Within WC, monoclinic VWSi4 (C2/m) (remark: doubtful: it includes the strain energy of another functional's geometry) is found to have a formation energy of -0.5 eV/atom.
Within PET-OMat-S (machine-learned potential), monoclinic Au2BiS3 (P2_1/c) is found to have a formation energy of -0.2 eV/atom.
orthorhombic HfZrSi4 (F222) was studied in DFT (PBE), where its formation energy equals -0.5 eV/atom.
trigonal In5GaAs6 (P3m1) was studied in PET-OMat-S (machine-learned potential), where its formation energy equals -0.2 eV/atom.
Within PBE+U, orthorhombic GdOs2B2 (Fddd) is found to have a formation energy of -0.4 eV/atom.
InGa2ScN4 (P-42m) was studied in SevenNet-l3i5 (machine-learned potential), where its formation energy equals -0.6 eV/atom.
Within DFT-LDA, rhombohedral AgLiTcCl6 (R3) is found to have a formation energy of -1.0 eV/atom.
trigonal CdZnO2 (P3m1) was studied in DFT-LDA (remark: doubtful: it includes the strain energy of another functional's geometry), where its formation energy equals -1.3 eV/atom.
Hg2Cd2O3Te (P4/mmm) was studied in DFT (PBEsol), where its formation energy equals -0.3 eV/atom.
Al2SbBi (Pm) (Pm order with 44% unlike pairs) was studied in DFT (PBEsol), where its formation energy equals 0.0 eV/atom.
Within DFT (PBE), cubic FeNi2 (Fd-3m) is found to have a formation energy of 0.1 eV/atom.
Within DFT (PBE), rhombohedral InAlO3 (R-3c) (remark: doubtful: it includes the strain energy of another functional's geometry) is found to have a formation energy of -2.1 eV/atom.
L10 MnGa was studied in optB88-vdW, where its formation energy equals -0.1 eV/atom.
tetragonal PbAl2TiO6 (P4/mmm) was studied in TPSS (remark: doubtful: it includes the strain energy of another functional's geometry), where its formation energy equals -2.3 eV/atom.
Within MACE-MPA-0 (machine-learned potential), KLiNb2Se6 (R32) is found to have a formation energy of -0.7 eV/atom.
Within PET-OMat-S (machine-learned potential), monoclinic Pt2Ir2SiGe3 (Pm) is found to have a formation energy of -0.5 eV/atom.
Within r2SCAN+rVV10, rhombohedral Sn9Si (R3m) (remark: doubtful: it includes the strain energy of another functional's geometry) is found to have a formation energy of 0.1 eV/atom.
Within revPBE, tetragonal CaPbAl4Te8 (P422) (remark: doubtful: it includes the strain energy of another functional's geometry) is found to have a formation energy of -0.7 eV/atom.
trigonal Mo2S2SeTe (P3m1) was studied in rVV10, where its formation energy equals -0.6 eV/atom.
trigonal NiCo2Si6 (P-3m1) was studied in DFT-LDA (remark: doubtful: it includes the strain energy of another functional's geometry), where its formation energy equals -0.6 eV/atom.
SrZrO3 (Amm2) was studied in SevenNet-l3i5 (machine-learned potential), where its formation energy equals -3.2 eV/atom. Measurements on SrZrO3 (Pnma) find a formation enthalpy of -1767.3 kJ/mol (298 K).
trigonal IrCo2Si6 (P-3m1) was studied in DFT-LDA (remark: doubtful: it includes the strain energy of another functional's geometry), where its formation energy equals -0.6 eV/atom.
Within DFT (PBE), orthorhombic Mg3HgSTe3 (Pmm2) (remark: doubtful: it includes the strain energy of another functional's geometry) is found to have a formation energy of -0.7 eV/atom.
Within PET-OMat-S (machine-learned potential), orthorhombic Rb6SbPTe8 (Amm2) is found to have a formation energy of -0.6 eV/atom.